Calculations on LaNi₂Rh [R3̄m, no. 166] with r2SCAN yield a resistivity × MFP, worst axis of 22.9 ×10⁻¹⁶ Ω m² and a degree of spin polarization of the current of 8 %.
With r2SCAN+rVV10, we obtain for Sr₃Ce₂UAs₆ [C2/m, no. 12] a volume per atom of 28 Å³ per atom.